Computed values

1. GeSSeSn (space group P2_1/m), 2D sheet, thickness 1 layer: rev-vdW-DF2 electron affinity (EA) 3.94 eV
2. ScInN2, (110) film, about 9 Å thick ({100} on the underlying cubic axes), with Al for the outermost Sc: DFT (PBE) electron affinity (EA) 4.07 eV
3. indium(II) telluride (InTe) (space group P-6m2), 2D sheet, thickness 1 layer: optB86b-vdW electron affinity (EA) 4.01 eV
4. Al2Si2O7 (space group C2/c), (001) surface, 8.8 Å film: DFT (r2SCAN) electron affinity (EA) 1.53 eV
5. (0001)-oriented α-quartz silicon(IV) oxide surface, 9.2 Å slab: DFT (PBE) electron affinity (EA) 4.83 eV [measured: SiO2 (amorphous): electron affinity 0.9 eV (298 K)]
6. ScAlO3 (space group R3c), (11-20) surface, 7.6 Å film: RPBE electron affinity (EA) 2.57 eV
7. Mo2TeS3 (space group Cm), sheet, 2 layers: DFT (LDA) (remark: doubtful) electron affinity (EA) 3.83 eV
8. GeSSe5Sn2 (space group Cm), 2D sheet, thickness 1 layer: PBE+D3(BJ) (remark: doubtful) electron affinity (EA) 5.46 eV
9. CdZnS2 (space group P3m1), (11-20) surface, 4.0 Å film: DFT (PBE) electron affinity (EA) 3.62 eV
10. BiSSbTe2, 2D sheet: DFT (PBE) electron affinity (EA) 4.42 eV
11. (110)-oriented chalcopyrite CaGeN2 surface, 3.8 Å slab: DFT (PBEsol) electron affinity (EA) 2.75 eV
12. CdHgZn2S4 (space group Cm), (010) surface, 5.9 Å film: DFT (PBE) electron affinity (EA) 3.48 eV
13. BiS3Sb3Te3 (space group Cm), 2D sheet, thickness 1 layer: PBEsol+D3 (remark: doubtful) electron affinity (EA) 4.57 eV
14. HgSe2Sn (space group Cm), 2D sheet, thickness of 4 layers: r2SCAN+D3(BJ) (remark: doubtful) electron affinity (EA) 4.85 eV
15. hafnium(IV) oxide (HfO2) (space group Pca2_1), (100) facet, 7.8 Å slab: DFT (PBEsol) electron affinity (EA) 3.18 eV [measured: HfO2 (phase not stated): electron affinity 2.7 eV]
16. Li3GaAl2O6 (space group C2/m), (100) surface, 13.0 Å film: revPBE electron affinity (EA) 2.30 eV
17. (11-20)-oriented PbSSnTe surface (space group R3m), 6.6 Å slab: DFT (r2SCAN) electron affinity (EA) 3.95 eV
18. (100)-oriented CaO6SrTi2 surface (space group I-42m), 10.8 Å slab: DFT (PBEsol) electron affinity (EA) 3.69 eV
19. (001)-oriented rock-salt lithium chloride surface (space group Fm-3m), 12.9 Å slab: PBE+D3 electron affinity (EA) 0.57 eV
20. rutile GeO2 (space group P42/mnm), (100) surface, 6.6 Å film: RPBE electron affinity (EA) 5.75 eV
21. Br2GeI2Pb (space group P2/m), 2D sheet, thickness of 3 layers: rVV10 electron affinity (EA) 4.48 eV
22. (11-20)-oriented CdTe2Zn surface (space group R3m), 6.8 Å slab: DFT (PBE) electron affinity (EA) 3.72 eV
23. GaAlN2 (space group P3m1), (11-20) surface, 6.3 Å film: DFT (PBE) electron affinity (EA) 3.67 eV
24. (11-20)-oriented B4 magnesium monoxide surface, 6.6 Å slab: hybrid DFT (HSE06) electron affinity (EA) 2.15 eV [measured: MgO (Fm-3m): electron affinity 1 eV]